{"compound": "wurtzite-phase Al₀.₆₇Sc₀.₃₃N(0001) layer between two molybdenum (110) contacts held at the same potential", "system": "8 cation planes thick, ordered alloy with zigzag chains of the rarer cation, bcc Mo strained to fit the film, abrupt single-domain model, with Hf in place of all the outermost cations at its top interface", "method": "PBEsol with a finer k-mesh on r2SCAN+rVV10 geometries", "remark": "not checked against measurements", "ΔE (Pup state minus P_down state) [J m⁻²]": -1.02}
{"compound": "wurtzite-phase Al₀.₆₇Sc₀.₃₃N(0001) layer between two platinum (111) contacts held at the same potential", "system": "8 cation planes thick, ordered alloy with zigzag chains of the rarer cation, fcc Pt strained to fit the film, abrupt single-domain model, with Mo in place of the metal of the electrode's first plane at its top interface", "method": "PBEsol with a finer k-mesh on r2SCAN+rVV10 geometries", "remark": "not checked against measurements; an electrode reconstructed", "ΔE (Pup state minus P_down state) [J m⁻²]": 2.39}
{"compound": "orthorhombic (Pca2_1) ZrO₂(001) ferroelectric capacitor with Mo(110) electrodes at zero bias", "system": "8 cation planes thick, bcc Mo strained to fit the film, abrupt single-domain model, polarization counted from cubic fluorite, with 1 O removed for each outermost cation at its top interface", "method": "PBEsol on r2SCAN+rVV10 geometries", "remark": "not checked against measurements; an energy is sensitive to the k-mesh", "ΔE (Pup state minus P_down state) [J m⁻²]": 0.21}
{"compound": "zero-bias junction of FE Hf₀.₅Zr₀.₅O₂(001) (Pca2_1) with Ti-terminated TiN(111) on both sides", "system": "8 cation planes thick, ordered alloy, rock-salt TiN strained to fit the film, abrupt single-domain model, polarization counted from cubic fluorite, with W in place of the metal of the electrode's first plane at its top interface", "method": "PBEsol with a finer k-mesh on r2SCAN+rVV10 geometries", "remark": "not checked against measurements", "ΔE (Pup state minus P_down state) [J m⁻²]": -1.26}